DFT (r2SCAN) predicts that rhombohedral In₄BSb₅ in R3m, rhombohedral has a volume of 31.9 Å³ per atom. DFT (r2SCAN) predicts that orthorhombic Sb₃Al₂P₃As₂ in Imm2, orthorhombic has a volume of 26.1 Å³ per atom. rVV10 predicts that monoclinic TaSnSe₄ in P2/m, monoclinic has a volume of 26.0 Å³ per atom. DFT-PBEsol predicts that orthorhombic Au₅Ag in Cmmm, orthorhombic (+1% uniaxial deformation along [010]) has a volume of 17.0 Å³ per atom. hybrid DFT (HSE06) predicts that tetragonal Ca₂AuSb in I4/mmm, tetragonal has a volume of 26.6 Å³ per atom. PBEsol+D3(BJ) predicts that cubic CH₄ in I-43m, cubic (under 0.5 GPa) has a volume of 8.1 Å³ per atom. MACE-MPA-0 (machine-learned potential) gives orthorhombic TaRuZnNi in Pmmm, orthorhombic a volume of 14.0 Å³ per atom. vdW-DF-C09 predicts that tetragonal HfMoNiSi₂ in I-4m2, tetragonal has a volume of 15.0 Å³ per atom.